Calculations on one triplet O2 molecule in ZrO2 with an amorphous structure (at one supercell's bottleneck, with a closest O–Zr contact of 2.12 Å and its centre 1.53 Å from the nearest atom of the empty host) with r2SCAN+rVV10 (remark: not checked against measurements; a learned potential made the glass; bonds of the glass change; the search can miss sites where the gas takes an electron or reacts; for the intact gas, which may also react with the glass; the gas reacts beyond the saddle; a lower path may be missing; the gas is partly an ion, which semilocal DFT favours; some of the gas's spin passes to the glass) yield a migration barrier from the lowest-energy site to the highest saddle point on the most favorable path through the glass of 3.37 eV.

Calculations on a Ga atom (bonded to 5 O; 3.94 Å from the defect) at an O vacancy (charge +2; the missing O was bonded to 1 In and 2 Ga; nearest metals In at 2.2 Å, Ga at 2.4 Å, Ga at 2.8 Å, Ga at 2.9 Å and Zn at 3.0 Å) in amorphous indium gallium zinc oxide with an atomic ratio of In:Ga:Zn = 1:3:2 with r²SCAN (remark: not checked against measurements; a learned potential made the glass; without the cell's charged background, about 0.2 eV higher per unit of positive charge; with the core hole its sign may differ) yield a Ga 1s binding energy shift in the initial-state approximation, relative to the Ga mean in the pristine film of 0.64 eV and an initial-state ΔBE(Ga 1s) vs. the same atom without the defect of 0.59 eV.

With HSE, we obtain for polar orthorhombic (Pca21) HfO2 with La on 12.5% of the cation sites and compensating vacancies on 3.12% of the O sites, with the dopants filling adjacent cation planes in turn, normal to the polar phase's a axis (stress-free, Hf28La4O62 cell) (remark: not checked against measurements) a direction-averaged optical permittivity of 4.35.

With HSE06-D3(BJ)//r2SCAN+rVV10, we obtain for the reaction O-ZnMe* + H → O-Zn(CH2)* + H2 (hydrogen abstraction by a radical; following O-H* + ZnMe2 → O-ZnMe* + CH4; the grafted Zn is bonded to one O of the surface) on hydroxylated (101) surface of α-cristobalite SiO2, 4.9 OH nm⁻², all single silanols (surface supercell of 1.63 nm²) (remark: not checked against measurements) an E_a from the adsorbed state of 0.30 eV, a transition-state energy relative to the separated reactants of 0.28 eV, an activation energy of the reverse reaction starting from the adsorbed products of 0.34 eV and an overall energy barrier including desorption (largest rise from any state to a later one) of 0.30 eV.